Relaxed structures from a DFT study of a neutral Se atom on As's site in clean GaAs(001)-c(4×4)β

They can include metastable forms and reference structures, such as a clean host or a free molecule. Learned potentials proposed many of the starting structures, and made any amorphous part.

A slab (As61Ga48H12Se, net moment 0.2 μB), relaxed in r2SCAN+rVV10 with the first 28 atoms held:
122
Lattice="11.2954 0 0 0 11.2954 0 0 0 32.5" pbc="T T F"
H 3.413 0.589 6
H 9.061 0.589 6
H 5.058 2.235 6
H 10.706 2.235 6
H 0.589 3.413 6
H 6.237 3.413 6
H 3.413 6.237 6
H 9.061 6.237 6
H 5.058 7.882 6
H 10.706 7.882 6
H 0.589 9.061 6
H 6.237 9.061 6
As 4.236 1.412 6.994
As 9.883 1.412 6.994
As 1.412 4.236 6.994
As 7.06 4.236 6.994
As 4.236 7.06 6.994
As 9.883 7.06 6.994
As 1.412 9.883 6.994
As 7.06 9.883 6.994
Ga 0 0 8.406
Ga 5.648 0 8.406
Ga 2.824 2.824 8.406
Ga 8.472 2.824 8.406
Ga 0 5.648 8.406
Ga 5.648 5.648 8.406
Ga 2.824 8.472 8.406
Ga 8.472 8.472 8.406
As 1.423 1.373 9.811
As 7.07 1.373 9.823
As 4.196 4.246 9.822
As 9.843 4.248 9.815
As 1.422 7.021 9.823
As 7.071 7.021 9.814
As 4.199 9.893 9.814
As 9.845 9.895 9.822
Ga 5.613 2.791 11.206
Ga 11.259 2.784 11.183
Ga 5.611 8.432 11.195
Ga 11.252 8.43 11.206
Ga 2.753 5.576 11.272
Ga 8.395 5.575 11.261
Ga 2.748 11.222 11.251
Ga 8.393 11.216 11.272
As 4.192 1.347 12.62
As 9.837 1.387 12.619
As 4.197 7.019 12.623
As 9.831 7.01 12.624
As 1.325 4.169 12.664
As 6.997 4.176 12.668
As 1.364 9.816 12.665
As 6.987 9.81 12.667
Ga 2.83 2.815 14.009
Ga 11.18 11.199 14.009
Ga 8.424 2.773 14.07
Ga 5.595 5.612 14.063
Ga 11.222 5.605 14.07
Ga 2.79 8.408 14.07
Ga 8.417 8.401 14.063
Ga 5.588 11.239 14.07
As 7.009 1.355 15.449
As 1.362 7.003 15.449
Se 1.36 1.355 15.485
As 4.186 4.193 15.472
As 9.82 4.192 15.493
As 7.009 7.003 15.495
As 4.185 9.828 15.493
As 9.818 9.826 15.472
Ga 5.608 2.767 16.866
Ga 2.76 5.602 16.875
Ga 8.404 5.6 16.948
Ga 5.605 8.411 16.939
Ga 11.25 8.408 16.866
Ga 8.401 11.244 16.876
Ga 11.184 2.83 16.998
Ga 2.824 11.182 17.005
As 9.813 1.311 18.31
As 4.199 1.407 18.308
As 1.403 4.196 18.316
As 6.984 4.151 18.311
As 4.153 6.987 18.304
As 9.86 7.026 18.304
As 1.308 9.812 18.315
As 7.022 9.857 18.312
Ga 8.407 2.743 19.734
Ga 5.525 5.528 19.726
Ga 11.264 5.605 19.734
Ga 2.744 8.406 19.733
Ga 8.485 8.483 19.726
Ga 5.601 11.268 19.734
Ga 2.79 2.787 19.785
Ga 11.22 11.223 19.785
As 7.006 7.005 20.947
As 1.358 1.357 21.099
As 9.897 4.113 21.065
As 4.11 9.9 21.064
As 7.005 1.357 21.191
As 1.357 7.005 21.19
As 4.168 4.17 21.274
As 9.841 9.842 21.275
Ga 8.427 5.582 22.283
Ga 5.582 8.43 22.278
Ga 11.28 2.732 22.59
Ga 2.729 11.279 22.592
Ga 8.498 0.102 22.703
Ga 5.511 2.614 22.703
Ga 2.612 5.511 22.703
Ga 0.101 8.499 22.703
As 7.112 4.281 23.836
As 9.729 6.898 23.834
As 4.28 7.115 23.83
As 6.896 9.73 23.832
As 3.993 1.362 24.164
As 10.017 1.354 24.164
As 1.361 3.993 24.165
As 1.353 10.015 24.166
As 6.104 6.111 25.238
As 7.9 7.906 25.238
As 8.901 3.293 25.27
As 10.717 5.111 25.27
As 3.294 8.898 25.27
As 5.11 10.717 25.269

A slab (As61Ga48H12Se, net moment 0.9 μB), relaxed in r2SCAN+rVV10 with the first 28 atoms held:
122
Lattice="11.2954 0 0 0 11.2954 0 0 0 32.5" pbc="T T F"
H 3.413 0.589 6
H 9.061 0.589 6
H 5.058 2.235 6
H 10.706 2.235 6
H 0.589 3.413 6
H 6.237 3.413 6
H 3.413 6.237 6
H 9.061 6.237 6
H 5.058 7.882 6
H 10.706 7.882 6
H 0.589 9.061 6
H 6.237 9.061 6
As 4.236 1.412 6.994
As 9.883 1.412 6.994
As 1.412 4.236 6.994
As 7.06 4.236 6.994
As 4.236 7.06 6.994
As 9.883 7.06 6.994
As 1.412 9.883 6.994
As 7.06 9.883 6.994
Ga 0 0 8.406
Ga 5.648 0 8.406
Ga 2.824 2.824 8.406
Ga 8.472 2.824 8.406
Ga 0 5.648 8.406
Ga 5.648 5.648 8.406
Ga 2.824 8.472 8.406
Ga 8.472 8.472 8.406
As 1.423 1.373 9.812
As 7.07 1.373 9.822
As 4.196 4.246 9.822
As 9.843 4.248 9.815
As 1.422 7.021 9.822
As 7.071 7.021 9.814
As 4.199 9.893 9.815
As 9.845 9.895 9.822
Ga 5.613 2.79 11.206
Ga 11.259 2.785 11.184
Ga 5.611 8.432 11.195
Ga 11.252 8.43 11.206
Ga 2.752 5.576 11.272
Ga 8.395 5.574 11.262
Ga 2.747 11.221 11.252
Ga 8.393 11.216 11.271
As 4.192 1.347 12.621
As 9.836 1.386 12.62
As 4.196 7.019 12.623
As 9.832 7.01 12.624
As 1.325 4.17 12.665
As 6.996 4.175 12.668
As 1.364 9.815 12.665
As 6.988 9.81 12.667
Ga 2.829 2.814 14.01
Ga 11.181 11.199 14.01
Ga 8.423 2.773 14.071
Ga 5.594 5.612 14.063
Ga 11.222 5.605 14.071
Ga 2.79 8.407 14.071
Ga 8.417 8.401 14.063
Ga 5.588 11.239 14.071
Se 1.359 1.356 15.49
As 7.009 1.355 15.453
As 4.185 4.192 15.472
As 9.819 4.192 15.495
As 1.361 7.002 15.453
As 7.009 7.003 15.495
As 4.185 9.827 15.495
As 9.819 9.827 15.473
Ga 5.605 2.765 16.868
Ga 2.759 5.599 16.877
Ga 8.402 5.601 16.948
Ga 5.606 8.409 16.94
Ga 11.25 8.411 16.868
Ga 8.404 11.245 16.877
Ga 11.184 2.83 16.998
Ga 2.823 11.182 17.004
As 9.817 1.312 18.314
As 4.194 1.406 18.313
As 1.402 4.192 18.32
As 6.981 4.151 18.312
As 4.153 6.984 18.305
As 9.858 7.029 18.304
As 1.308 9.816 18.319
As 7.025 9.856 18.312
Ga 8.406 2.745 19.73
Ga 5.52 5.523 19.729
Ga 11.262 5.606 19.729
Ga 2.746 8.405 19.729
Ga 8.489 8.487 19.729
Ga 5.602 11.266 19.73
Ga 2.784 2.781 19.794
Ga 11.226 11.229 19.794
As 7.005 7.004 20.943
As 1.357 1.357 21.128
As 9.893 4.116 21.065
As 4.113 9.896 21.064
As 7.004 1.357 21.183
As 1.357 7.005 21.183
As 4.161 4.163 21.283
As 9.847 9.848 21.283
Ga 8.423 5.585 22.282
Ga 5.586 8.425 22.278
Ga 11.267 2.744 22.602
Ga 2.742 11.266 22.604
Ga 8.499 0.114 22.701
Ga 5.51 2.601 22.701
Ga 2.599 5.509 22.701
Ga 0.113 8.5 22.701
As 7.096 4.287 23.83
As 9.722 6.913 23.829
As 4.287 7.099 23.826
As 6.911 9.723 23.828
As 4.024 1.329 24.181
As 9.986 1.386 24.181
As 1.328 4.023 24.182
As 1.385 9.984 24.183
As 6.104 6.111 25.248
As 7.899 7.905 25.249
As 8.878 3.317 25.29
As 10.693 5.132 25.29
As 3.317 8.875 25.289
As 5.132 10.692 25.289

A slab (As61Ga48H12Se), relaxed in r2SCAN+rVV10 with the first 28 atoms held:
122
Lattice="11.2954 0 0 0 11.2954 0 0 0 32.5" pbc="T T F"
H 3.413 0.589 6
H 9.061 0.589 6
H 5.058 2.235 6
H 10.706 2.235 6
H 0.589 3.413 6
H 6.237 3.413 6
H 3.413 6.237 6
H 9.061 6.237 6
H 5.058 7.882 6
H 10.706 7.882 6
H 0.589 9.061 6
H 6.237 9.061 6
As 4.236 1.412 6.994
As 9.883 1.412 6.994
As 1.412 4.236 6.994
As 7.06 4.236 6.994
As 4.236 7.06 6.994
As 9.883 7.06 6.994
As 1.412 9.883 6.994
As 7.06 9.883 6.994
Ga 0 0 8.406
Ga 5.648 0 8.406
Ga 2.824 2.824 8.406
Ga 8.472 2.824 8.406
Ga 0 5.648 8.406
Ga 5.648 5.648 8.406
Ga 2.824 8.472 8.406
Ga 8.472 8.472 8.406
As 1.423 1.373 9.814
As 7.071 1.373 9.82
As 4.197 4.247 9.821
As 9.845 4.246 9.815
As 1.422 7.021 9.82
As 7.071 7.021 9.813
As 4.197 9.895 9.815
As 9.845 9.894 9.821
Ga 5.61 2.785 11.203
Ga 11.259 2.785 11.193
Ga 5.61 8.433 11.19
Ga 11.258 8.433 11.203
Ga 2.748 5.574 11.269
Ga 8.396 5.573 11.257
Ga 2.749 11.222 11.259
Ga 8.398 11.221 11.269
As 4.187 1.362 12.621
As 9.845 1.37 12.621
As 4.196 7.02 12.618
As 9.832 7.01 12.619
As 1.34 4.165 12.665
As 6.996 4.175 12.664
As 1.35 9.821 12.665
As 6.989 9.811 12.662
Ga 8.436 2.772 14.05
Ga 2.774 2.758 14.054
Ga 5.589 5.61 14.054
Ga 11.222 5.595 14.053
Ga 2.79 8.419 14.053
Ga 8.419 8.403 14.053
Ga 5.581 11.24 14.053
Ga 11.241 11.255 14.058
As 7.014 1.355 15.436
As 4.178 4.188 15.449
As 1.361 7.004 15.436
As 9.824 9.829 15.448
As 1.365 1.356 15.483
As 9.824 4.185 15.489
As 7.008 7.004 15.485
As 4.181 9.833 15.49
Ga 5.603 2.768 16.836
Ga 11.249 8.416 16.842
Ga 11.246 2.769 16.901
Ga 2.753 5.591 16.851
Ga 8.405 5.591 16.913
Ga 5.599 8.417 16.908
Ga 2.772 11.246 16.913
Ga 8.416 11.244 16.852
As 9.821 1.331 18.287
As 4.212 1.394 18.285
As 6.984 4.145 18.296
As 1.374 4.196 18.295
As 4.148 6.984 18.283
As 9.861 7.014 18.282
As 1.328 9.82 18.283
As 7.021 9.865 18.293
Ga 8.411 2.736 19.703
Ga 2.802 2.799 19.711
Ga 5.518 5.522 19.687
Ga 11.247 5.589 19.715
Ga 2.739 8.411 19.685
Ga 8.481 8.472 19.669
Ga 11.234 11.231 19.724
Ga 5.616 11.284 19.713
As 7.002 7 20.911
As 4.113 9.9 21.027
As 1.394 1.359 21.051
As 9.876 4.1 21.083
As 7.027 1.368 21.208
As 1.345 7.011 21.159
As 9.848 9.835 21.215
As 4.154 4.167 21.255
Ga 5.583 8.431 22.223
Ga 8.371 5.562 22.273
Ga 0.02 2.704 22.535
Ga 2.749 11.277 22.546
Ga 2.589 5.522 22.647
Ga 0.105 8.525 22.636
Ga 8.572 0.098 22.655
Ga 5.487 2.609 22.674
As 9.679 6.928 23.792
As 4.23 7.16 23.776
As 6.925 9.725 23.768
As 6.971 4.374 23.863
As 10.208 1.203 24.146
As 1.33 10.041 24.12
As 4.035 1.305 24.158
As 1.319 4.044 24.151
Se 8.968 3.24 25.04
As 10.688 5.131 25.24
As 5.997 6.192 25.24
As 7.87 7.933 25.231
As 3.278 8.903 25.238
As 5.154 10.68 25.253

A slab (As61Ga48H12Se), relaxed in r2SCAN+rVV10 with the first 28 atoms held:
122
Lattice="11.2954 0 0 0 11.2954 0 0 0 32.5" pbc="T T F"
H 3.413 0.589 6
H 9.061 0.589 6
H 5.058 2.235 6
H 10.706 2.235 6
H 0.589 3.413 6
H 6.237 3.413 6
H 3.413 6.237 6
H 9.061 6.237 6
H 5.058 7.882 6
H 10.706 7.882 6
H 0.589 9.061 6
H 6.237 9.061 6
As 4.236 1.412 6.994
As 9.883 1.412 6.994
As 1.412 4.236 6.994
As 7.06 4.236 6.994
As 4.236 7.06 6.994
As 9.883 7.06 6.994
As 1.412 9.883 6.994
As 7.06 9.883 6.994
Ga 0 0 8.406
Ga 5.648 0 8.406
Ga 2.824 2.824 8.406
Ga 8.472 2.824 8.406
Ga 0 5.648 8.406
Ga 5.648 5.648 8.406
Ga 2.824 8.472 8.406
Ga 8.472 8.472 8.406
As 1.423 1.373 9.815
As 7.07 1.373 9.82
As 4.197 4.247 9.821
As 9.845 4.246 9.815
As 1.423 7.021 9.82
As 7.071 7.021 9.814
As 4.197 9.895 9.815
As 9.845 9.894 9.821
Ga 5.611 2.786 11.202
Ga 11.257 2.786 11.193
Ga 5.61 8.434 11.191
Ga 11.257 8.432 11.202
Ga 2.749 5.574 11.269
Ga 8.397 5.573 11.258
Ga 2.749 11.221 11.26
Ga 8.396 11.221 11.269
As 4.188 1.362 12.62
As 9.841 1.371 12.62
As 4.196 7.02 12.619
As 9.833 7.01 12.619
As 1.34 4.166 12.664
As 6.998 4.174 12.663
As 1.35 9.819 12.665
As 6.988 9.811 12.663
Ga 2.776 2.76 14.051
Ga 8.434 2.772 14.055
Ga 5.594 5.611 14.053
Ga 11.224 5.596 14.055
Ga 2.789 8.417 14.055
Ga 8.419 8.402 14.053
Ga 5.579 11.241 14.055
Ga 11.236 11.253 14.051
As 7.009 1.355 15.443
As 4.182 4.189 15.446
As 1.362 7.003 15.443
As 9.823 9.83 15.446
As 1.362 1.355 15.474
As 9.825 4.187 15.491
As 7.009 7.003 15.485
As 4.18 9.832 15.491
Ga 5.6 2.774 16.844
Ga 11.243 8.416 16.844
Ga 11.25 2.766 16.894
Ga 2.768 5.594 16.853
Ga 8.41 5.595 16.917
Ga 5.6 8.416 16.908
Ga 2.76 11.244 16.903
Ga 8.41 11.237 16.853
As 9.812 1.341 18.283
As 4.201 1.377 18.282
As 1.374 4.198 18.289
As 6.988 4.15 18.295
As 4.153 6.991 18.289
As 9.861 7.023 18.288
As 1.338 9.809 18.289
As 7.02 9.858 18.296
Ga 8.399 2.735 19.713
Ga 2.851 2.848 19.685
Ga 5.534 5.537 19.691
Ga 11.273 5.614 19.712
Ga 2.737 8.396 19.713
Ga 8.478 8.475 19.691
Ga 11.158 11.161 19.686
Ga 5.611 11.276 19.712
As 7.006 7.005 20.939
Se 1.357 1.356 21.034
As 9.896 4.114 21.037
As 4.113 9.898 21.036
As 7.005 1.357 21.188
As 1.358 7.004 21.188
As 4.176 4.177 21.259
As 9.834 9.834 21.262
Ga 8.43 5.581 22.271
Ga 5.582 8.432 22.269
Ga 11.229 2.782 22.617
Ga 2.781 11.228 22.618
Ga 8.491 0.091 22.683
Ga 5.516 2.624 22.681
Ga 2.623 5.515 22.682
Ga 0.091 8.491 22.683
As 7.122 4.276 23.827
As 9.737 6.886 23.829
As 4.276 7.123 23.823
As 6.885 9.737 23.829
As 10.041 1.305 24.145
As 3.962 1.416 24.143
As 1.415 3.962 24.145
As 1.304 10.041 24.145
As 8.921 3.269 25.236
As 10.744 5.087 25.234
As 6.107 6.111 25.227
As 7.9 7.902 25.227
As 3.269 8.921 25.235
As 5.085 10.744 25.234

A slab (As61Ga48H12Se), relaxed in r2SCAN+rVV10 with the first 28 atoms held:
122
Lattice="11.2954 0 0 0 11.2954 0 0 0 32.5" pbc="T T F"
H 3.413 0.589 6
H 9.061 0.589 6
H 5.058 2.235 6
H 10.706 2.235 6
H 0.589 3.413 6
H 6.237 3.413 6
H 3.413 6.237 6
H 9.061 6.237 6
H 5.058 7.882 6
H 10.706 7.882 6
H 0.589 9.061 6
H 6.237 9.061 6
As 4.236 1.412 6.994
As 9.883 1.412 6.994
As 1.412 4.236 6.994
As 7.06 4.236 6.994
As 4.236 7.06 6.994
As 9.883 7.06 6.994
As 1.412 9.883 6.994
As 7.06 9.883 6.994
Ga 0 0 8.406
Ga 5.648 0 8.406
Ga 2.824 2.824 8.406
Ga 8.472 2.824 8.406
Ga 0 5.648 8.406
Ga 5.648 5.648 8.406
Ga 2.824 8.472 8.406
Ga 8.472 8.472 8.406
As 1.421 1.374 9.814
As 7.072 1.373 9.82
As 4.196 4.248 9.821
As 9.845 4.246 9.815
As 1.423 7.021 9.82
As 7.071 7.02 9.814
As 4.197 9.893 9.815
As 9.845 9.894 9.821
Ga 5.613 2.788 11.199
Ga 11.257 2.785 11.194
Ga 5.61 8.432 11.192
Ga 11.257 8.432 11.204
Ga 2.749 5.575 11.27
Ga 8.398 5.574 11.258
Ga 2.746 11.219 11.256
Ga 8.398 11.221 11.27
As 4.186 1.363 12.612
As 9.842 1.372 12.625
As 4.196 7.019 12.623
As 9.833 7.009 12.621
As 1.338 4.166 12.665
As 6.998 4.174 12.663
As 1.35 9.821 12.665
As 6.989 9.809 12.663
Ga 2.776 2.755 14.044
Ga 5.575 11.243 14.042
Ga 8.437 2.778 14.057
Ga 5.598 5.611 14.056
Ga 11.223 5.595 14.058
Ga 2.783 8.416 14.055
Ga 8.42 8.402 14.056
Ga 11.236 11.25 14.057
As 7.013 1.34 15.436
As 4.167 4.191 15.446
As 1.361 7.003 15.441
As 9.824 9.829 15.45
As 1.357 1.371 15.48
As 9.826 4.187 15.497
As 7.011 7.003 15.488
As 4.195 9.827 15.489
Ga 5.654 2.821 16.801
Ga 11.246 8.415 16.85
Ga 11.238 2.77 16.922
Ga 2.763 5.605 16.865
Ga 8.412 5.597 16.925
Ga 5.601 8.406 16.922
Ga 2.703 11.181 16.863
Ga 8.423 11.244 16.864
As 9.816 1.328 18.294
Se 4.195 1.388 18.28
As 1.384 4.202 18.287
As 6.989 4.153 18.318
As 4.152 6.991 18.297
As 9.861 7.025 18.294
As 1.318 9.808 18.315
As 7.027 9.856 18.289
Ga 8.422 2.738 19.723
Ga 5.526 5.541 19.711
Ga 11.268 5.609 19.727
Ga 2.74 8.398 19.725
Ga 8.486 8.477 19.714
Ga 2.728 2.857 19.816
Ga 5.658 11.215 19.783
Ga 11.203 11.219 19.752
As 7.008 7.006 20.943
As 1.355 1.34 21.073
As 9.899 4.118 21.058
As 4.093 9.905 21.063
As 7.008 1.377 21.196
As 1.356 7.007 21.193
As 4.185 4.177 21.268
As 9.839 9.838 21.261
Ga 8.431 5.583 22.282
Ga 5.585 8.436 22.271
Ga 2.722 0.001 22.595
Ga 11.289 2.733 22.569
Ga 8.501 0.089 22.695
Ga 5.509 2.621 22.717
Ga 2.612 5.514 22.7
Ga 0.093 8.501 22.7
As 7.12 4.279 23.836
As 9.733 6.891 23.838
As 4.276 7.126 23.821
As 6.888 9.736 23.834
As 10.037 1.339 24.139
As 3.974 1.384 24.168
As 1.381 3.972 24.152
As 1.336 10.032 24.157
As 6.096 6.114 25.228
As 7.892 7.903 25.231
As 8.913 3.276 25.254
As 10.728 5.093 25.255
As 3.279 8.906 25.254
As 5.097 10.724 25.26

A slab (As61Ga48H12Se, net moment 0.9 μB), relaxed in r2SCAN+rVV10 with the first 28 atoms held:
122
Lattice="11.2954 0 0 0 11.2954 0 0 0 32.5" pbc="T T F"
H 3.413 0.589 6
H 9.061 0.589 6
H 5.058 2.235 6
H 10.706 2.235 6
H 0.589 3.413 6
H 6.237 3.413 6
H 3.413 6.237 6
H 9.061 6.237 6
H 5.058 7.882 6
H 10.706 7.882 6
H 0.589 9.061 6
H 6.237 9.061 6
As 4.236 1.412 6.994
As 9.883 1.412 6.994
As 1.412 4.236 6.994
As 7.06 4.236 6.994
As 4.236 7.06 6.994
As 9.883 7.06 6.994
As 1.412 9.883 6.994
As 7.06 9.883 6.994
Ga 0 0 8.406
Ga 5.648 0 8.406
Ga 2.824 2.824 8.406
Ga 8.472 2.824 8.406
Ga 0 5.648 8.406
Ga 5.648 5.648 8.406
Ga 2.824 8.472 8.406
Ga 8.472 8.472 8.406
As 1.424 1.374 9.816
As 7.072 1.371 9.82
As 4.197 4.246 9.817
As 9.845 4.246 9.818
As 1.421 7.023 9.82
As 7.07 7.02 9.814
As 4.197 9.895 9.818
As 9.845 9.894 9.822
Ga 5.608 2.786 11.194
Ga 11.255 2.78 11.197
Ga 5.615 8.435 11.193
Ga 11.257 8.434 11.207
Ga 2.749 5.571 11.261
Ga 8.398 5.577 11.26
Ga 2.744 11.218 11.262
Ga 8.398 11.221 11.273
As 4.201 1.357 12.621
As 9.842 1.37 12.626
As 4.181 7.023 12.618
As 9.833 7.01 12.623
As 1.336 4.178 12.666
As 7 4.159 12.663
As 1.348 9.82 12.67
As 6.99 9.811 12.666
Ga 2.715 2.696 14.015
Ga 5.649 5.665 14.012
Ga 8.445 2.774 14.07
Ga 11.211 5.594 14.071
Ga 2.791 8.428 14.07
Ga 8.424 8.406 14.062
Ga 5.577 11.227 14.07
Ga 11.236 11.253 14.065
As 7.015 1.348 15.437
As 1.356 7.008 15.438
As 1.355 1.348 15.509
Se 4.18 4.186 15.453
As 9.825 4.187 15.508
As 7.015 7.008 15.508
As 4.181 9.831 15.507
As 9.825 9.831 15.457
Ga 5.656 2.7 16.93
Ga 11.235 2.767 16.931
Ga 2.698 5.65 16.938
Ga 8.419 5.597 16.942
Ga 5.604 8.424 16.933
Ga 11.247 8.425 16.872
Ga 2.763 11.229 16.939
Ga 8.42 11.241 16.881
As 9.822 1.326 18.307
As 4.172 1.385 18.312
As 1.384 4.17 18.319
As 6.985 4.165 18.316
As 4.17 6.988 18.309
As 9.861 7.03 18.304
As 1.323 9.818 18.314
As 7.028 9.858 18.31
Ga 8.412 2.734 19.729
Ga 5.517 5.518 19.743
Ga 11.267 5.608 19.728
Ga 2.739 8.409 19.729
Ga 8.491 8.489 19.727
Ga 5.605 11.268 19.727
Ga 2.788 2.785 19.796
Ga 11.224 11.225 19.777
As 7.008 7.005 20.942
As 1.356 1.352 21.12
As 9.895 4.116 21.06
As 4.115 9.897 21.06
As 7.003 1.358 21.185
As 1.359 7.003 21.185
As 4.161 4.16 21.292
As 9.85 9.85 21.28
Ga 8.428 5.588 22.281
Ga 5.59 8.432 22.275
Ga 11.269 2.74 22.597
Ga 2.744 11.27 22.603
Ga 8.5 0.112 22.698
Ga 5.509 2.594 22.708
Ga 2.596 5.508 22.705
Ga 0.116 8.503 22.698
As 7.097 4.289 23.826
As 9.724 6.915 23.83
As 4.287 7.103 23.818
As 6.913 9.726 23.828
As 4.021 1.328 24.19
As 9.983 1.387 24.177
As 1.331 4.016 24.183
As 1.389 9.985 24.179
As 6.098 6.113 25.248
As 7.894 7.904 25.249
As 8.875 3.321 25.288
As 10.693 5.13 25.286
As 3.314 8.87 25.289
As 5.131 10.688 25.29
